DFT results

According to r2SCAN molecular dynamics, one impact of a neutral 25 eV Ar atom on (100)-oriented Si₀.₅Ge₀.₅ (2×1 surface reconstruction, termination of 1 Cl/dimer atom) (θ = 0°, impact point 0.1 Å from the uppermost Si atom, impact parameter 0.64 Å to an Cl at +1.9 Å and 0.10 Å to an Si at 0 Å relative to the top, Ts = 0 K, at the instant of maximum projectile force) (remark: one trajectory, not a mean) has a F_net on the projectile of 29.7 eV/Å, an instantaneous distance of the projectile from the nearest chlorine atom of 1.67 Å, a signed depth of the projectile from the uppermost host atom (positive downward) of -3.13 Å and an E_kin of the projectile of 7.65 eV.
According to r2SCAN molecular dynamics, one impact of a neutral 25 eV Ar atom on TiN(111), with a full layer of NH in the places of the next N (incident along the normal, on a line that passes 1.44 Å from H 1.0 Å above the top and 1.54 Å from H 1.0 Å above the top, slab at 0 K, at the moment of the greatest force on the projectile) (remark: one trajectory, not a mean) has a F_net on the projectile of 25.9 eV/Å, an instantaneous distance of the projectile from the nearest titanium atom of 1.74 Å, a signed depth of the projectile from the uppermost host atom (positive downward) of -0.33 Å and an E_kin of the projectile of 3.32 eV.
At the r2SCAN molecular dynamics level, one impact of a neutral 15 eV Ar atom on Si(100)-(2×1), with one F on each dimer atom (incident along the normal, aimed at a point 0.1 Å from the middle of the widest gap between the top atoms, on a line that passes 1.89 Å from Si 1.2 Å below the top and 0.15 Å from Si 2.5 Å below the top, slab at 0 K, at the moment of the greatest force on the projectile) (remark: one trajectory, not a mean) shows a F_net on the projectile of 11.4 eV/Å, an instantaneous distance of the projectile from the nearest silicon atom of 1.90 Å, a signed depth of the projectile from the uppermost host atom (positive downward) of 0.71 Å and an E_kin of the projectile of 4.23 eV.
According to r2SCAN molecular dynamics, one impact of a neutral 15 eV Ar atom on chlorinated HfO₂(-111) (monoclinic) with 2.3 terminal Cl and 6.9 bridging Cl per square nanometre (incident along the normal, aimed at a point 0.1 Å from the highest Hf atom, on a line that passes 0.10 Å from Hf at the top and 1.27 Å from O 1.5 Å below the top, slab at 0 K, at the moment of the greatest force on the projectile) (remark: one trajectory, not a mean) has a F_net on the projectile of 28.2 eV/Å, an instantaneous distance of the projectile from the nearest hafnium atom of 1.84 Å, a signed depth of the projectile from the uppermost host atom (positive downward) of -1.75 Å and an E_kin of the projectile of 0.81 eV.
At the r2SCAN molecular dynamics level, one impact of a neutral 15 eV Ar atom on one-layer-thick 2D WSe₂ (normal incidence, impact line 0.51 Å from a top Se atom and 1.48 Å from a W atom 1.7 Å below the top, slab at 0 K, at peak force on the projectile) (remark: one trajectory, not a mean) shows a F_net on the projectile of 25.2 eV/Å, an instantaneous distance of the projectile from the nearest selenium atom of 1.78 Å, a signed depth of the projectile from the uppermost host atom (positive downward) of -1.55 Å and an E_kin of the projectile of 3.46 eV.